With scalar-relativistic Hartree-Fock, we obtain for an isolated pair of neutral Pd and Re atoms (lowest electronic state found, relative to the separate atoms) (remark: not checked against measurements; lacks spin-orbit coupling, which matters here) an interaction energy (1.8 Å apart) of 7.441 eV, an interaction energy (2 Å apart) of 2.692 eV and an interaction energy (2.2 Å apart) of 0.665 eV.
With scalar-relativistic LDA, we obtain for the Xe + La system (two neutral atoms in free space) (state: lowest found, energy reference: free atoms) (remark: not checked against measurements) an interaction energy (3.75 Å apart) of -0.116 eV.
With scalar-relativistic r2SCAN, we obtain for the Co + Y system (two neutral atoms in free space) (state: lowest found, energy reference: free atoms) (remark: not checked against measurements) an interaction energy (0.25 Å apart) of 10703.8 eV, an interaction energy (0.3 Å apart) of 7015.2 eV, an interaction energy (0.35 Å apart) of 4656.3 eV, an interaction energy (0.4 Å apart) of 3235.8 eV, an interaction energy (0.45 Å apart) of 2321.2 eV and an interaction energy (0.5 Å apart) of 1691.8 eV.
Calculations on an isolated pair of neutral Ni and In atoms (lowest electronic state found, relative to the separate atoms) with scalar-relativistic ωB97M-V (remark: not checked against measurements) yield an interaction energy (0.3 Å apart) of 8598.9 eV, an interaction energy (0.35 Å apart) of 5785.7 eV, an interaction energy (0.4 Å apart) of 4028.5 eV, an interaction energy (0.45 Å apart) of 2907.0 eV, an interaction energy (0.5 Å apart) of 2094.2 eV and an interaction energy (0.6 Å apart) of 1102.5 eV.
Calculations on the Ca + Zr system (two neutral atoms in free space) (state: lowest found, energy reference: free atoms) with scalar-relativistic Hartree-Fock (remark: not checked against measurements) yield an interaction energy (2 Å apart) of 4.466 eV, an interaction energy (2.2 Å apart) of 2.525 eV, an interaction energy (2.4 Å apart) of 1.356 eV and an interaction energy (2.6 Å apart) of 0.652 eV.
Calculations on the Ti + Ta system (two neutral atoms in free space) (state: lowest found, energy reference: free atoms) with scalar-relativistic PBE0 (remark: not checked against measurements; lacks spin-orbit coupling, which matters here) yield an interaction energy (1.6 Å apart) of 2.591 eV, an interaction energy (1.8 Å apart) of -1.261 eV and an interaction energy (2 Å apart) of -1.980 eV.
Calculations on an isolated pair of neutral Cr and Se atoms (lowest electronic state found, relative to the separate atoms) with scalar-relativistic PBE0 (remark: not checked against measurements) yield an interaction energy (0.25 Å apart) of 8636.8 eV, an interaction energy (0.3 Å apart) of 5635.4 eV, an interaction energy (0.35 Å apart) of 3897.4 eV, an interaction energy (0.4 Å apart) of 2658.7 eV, an interaction energy (0.45 Å apart) of 1849.5 eV and an interaction energy (0.5 Å apart) of 1327.2 eV.
Calculations on the Mn + Sr system (two neutral atoms in free space) (state: lowest found, energy reference: free atoms) with scalar-relativistic PBE0 (remark: not checked against measurements) yield an interaction energy (1.2 Å apart) of 45.50 eV, an interaction energy (1.3 Å apart) of 29.48 eV, an interaction energy (1.4 Å apart) of 19.39 eV, an interaction energy (1.5 Å apart) of 12.99 eV, an interaction energy (1.6 Å apart) of 8.695 eV and an interaction energy (1.8 Å apart) of 4.389 eV.
Calculations on the Ta + Bi system (two neutral atoms in free space) (state: lowest found, energy reference: free atoms) with scalar-relativistic r2SCAN (remark: not checked against measurements; lacks spin-orbit coupling, which matters here) yield an interaction energy (2 Å apart) of 2.787 eV, an interaction energy (2.2 Å apart) of -1.033 eV and an interaction energy (2.4 Å apart) of -2.397 eV.
With scalar-relativistic CCSD(T), we obtain for the Ca + Sb system (two neutral atoms in free space) (state: lowest found, energy reference: free atoms) (remark: not checked against measurements) an interaction energy (2 Å apart) of 4.412 eV, an interaction energy (2.2 Å apart) of 1.945 eV and an interaction energy (2.4 Å apart) of 0.355 eV.
Calculations on the Na + Kr system (two neutral atoms in free space) (state: lowest found, energy reference: free atoms) with scalar-relativistic Hartree-Fock (remark: not checked against measurements) yield an interaction energy (1.8 Å apart) of 5.407 eV, an interaction energy (2 Å apart) of 2.753 eV, an interaction energy (2.2 Å apart) of 1.454 eV, an interaction energy (2.4 Å apart) of 0.820 eV, an interaction energy (2.6 Å apart) of 0.503 eV and an interaction energy (2.8 Å apart) of 0.337 eV.
With scalar-relativistic ωB97M-V, we obtain for the Sr + La system (two neutral atoms in free space) (state: lowest found, energy reference: free atoms) (remark: not checked against measurements) an interaction energy (0.8 Å apart) of 617.8 eV, an interaction energy (0.9 Å apart) of 398.8 eV, an interaction energy (1 Å apart) of 268.0 eV, an interaction energy (1.1 Å apart) of 184.2 eV, an interaction energy (1.2 Å apart) of 127.9 eV and an interaction energy (1.3 Å apart) of 89.37 eV.